Zr2SSe3 in P-3m1, P-3m1-ordered, unlike-pair fraction 25% by rev-vdW-DF2 => energy relative to the P3m1 ordering -0.001 meV/atom
ZrNb3C2N2 in P-3m1, P-3m1-ordered, unlike-pair fraction 25% by LAK (remark: doubtful: it includes the strain energy of another functional's geometry) => energy relative to the P3m1 ordering -0.546 meV/atom
In4Se3S in P-3m1, P-3m1-ordered, unlike-pair fraction 17% by PBE+D3(BJ) => energy relative to the P3m1 ordering 0.055 meV/atom, hole eff. mass (directional harmonic avg.) 0.145 m_0
W2S3Se in P-3m1 by GFN1-xTB (tight binding) => energy relative to the P3m1 ordering 4.252 meV/atom
ScAlN2 in Pmn2_1, Pm-ordered, unlike-pair fraction 50% by HSE06 (remark: doubtful: it includes the strain energy of another functional's geometry) => energy relative to the P3m1 ordering -57.23 meV/atom
Sn3S2Se4 in P-3m1, P-3m1-ordered, unlike-pair fraction 17% by HSE06 (remark: doubtful: it includes the strain energy of another functional's geometry) => energy relative to the P3m1 ordering -1.655 meV/atom
NbWMoC3 in P-6m2, P-6m2-ordered, unlike-pair fraction 0% by PBE (remark: doubtful) => energy relative to the P3m1 ordering 10.38 meV/atom
Al4SeS3 in P-3m1, P-3m1-ordered, unlike-pair fraction 0% by RPBE+D3 => energy relative to the P3m1 ordering -0.132 meV/atom
Zn2SeTe in Pmn21 by MACE-MPA-0 (machine-learned potential) => energy relative to the P3m1 ordering -3.446 meV/atom
CsRbSnF6 in P-3m1, P-3m1-ordered, unlike-pair fraction 100% by PBE (remark: doubtful: it includes the strain energy of another functional's geometry) => energy relative to the P3m1 ordering 0.037 meV/atom
PtSSe in P1 by PET-OMat-S (machine-learned potential) (remark: doubtful: it includes the strain energy of another functional's geometry) => energy relative to the P3m1 ordering -8.277 meV/atom
Mo2SSeTe2 in P-6m2, P-6m2 order with 14% unlike pairs by rev-vdW-DF2 => energy relative to the P3m1 ordering 0.758 meV/atom
HfSeTe in P2_1/m by PET-MAD-S 1.6 (machine-learned potential) (remark: doubtful: it includes the strain energy of another functional's geometry) => energy relative to the P3m1 ordering -1.984 meV/atom
YInAlN3 in P-3m1, P-3m1-ordered, unlike-pair fraction 0% by PBE+rVV10L (remark: doubtful: it includes the strain energy of another functional's geometry) => energy relative to the P3m1 ordering -5.068 meV/atom
NaAgCl2 in R-3m by PET-OMat-S (machine-learned potential) => energy relative to the P3m1 ordering 1.876 meV/atom
WSSe in P-3m1, P-3m1 order with 15% unlike pairs by PET-OMAD-S (machine-learned potential) (remark: doubtful: it includes the strain energy of another functional's geometry) => energy relative to the P3m1 ordering 2.836 meV/atom
CsRbZrF6 in P-3m1, P-3m1-ordered, unlike-pair fraction 0% by r2SCAN (remark: doubtful: it includes the strain energy of another functional's geometry) => energy relative to the P3m1 ordering -3.401 meV/atom
Mo2SSe3 in P-3m1, P-3m1-ordered, unlike-pair fraction 20% by r2SCAN+D3(BJ)-ATM => energy relative to the P3m1 ordering 0.910 meV/atom
InAlN2 in Pmc2_1 by PBE+D3 (remark: doubtful: it includes the strain energy of another functional's geometry) => energy relative to the P3m1 ordering -92.45 meV/atom
W2SSe3 in P-3m1, P-3m1-ordered, unlike-pair fraction 5% by GFN1-xTB (tight binding) => energy relative to the P3m1 ordering 4.508 meV/atom
Sn2SSe3 in P-3m1, P-3m1-ordered, unlike-pair fraction 12% by LDA (VWN) (remark: doubtful: it includes the strain energy of another functional's geometry) => energy relative to the P3m1 ordering 0.066 meV/atom
InGaP2 in Cm by PBE => energy relative to the P3m1 ordering -8.354 meV/atom
HfMoN2 in P-3m1, P-3m1-ordered, unlike-pair fraction 25% by PET-OMat-S (machine-learned potential) => energy relative to the P3m1 ordering 0.116 meV/atom